Computed values

r2SCAN+rVV10 gives C (carbon) (P63/mmc) (graphite-type structure, (0001)[1-100] shear, all other stress components relaxed) (remark: past the peak, where the crystal may have given way) a gap between the layers (at 7% shear strain) of 3.349 Å.